O vacancy in the interfacial region of orthorhombic Hf0.5Zr0.5O2(100) on amorphous SiO2, within non-crystalline SiO2, 1.9 Å from interface no. 1; TASK (remark: one site in one model; shallow levels aren't counted; the defect moves or rebonds away from this site; a nearby site is lower; a lower state of another sort isn't counted); stable charge q for E_F at the VBM of orthorhombic Hf0.5Zr0.5O2: 2 e; preferred charge state with E_F at the bottom of the conduction band of orthorhombic Hf0.5Zr0.5O2: 0.00 e
an O vacancy with added 2 F near the interface of orthorhombic Hf0.5Zr0.5O2(100) on amorphous Al2O3, 0.7 Å into the amorphous Al2O3 from interface 1; r2SCAN (remark: one site in one model; shallow levels aren't counted); stable charge q for E_F at the VBM of orthorhombic Hf0.5Zr0.5O2: 1 e; preferred charge state with E_F at the bottom of the conduction band of orthorhombic Hf0.5Zr0.5O2: 0.00 e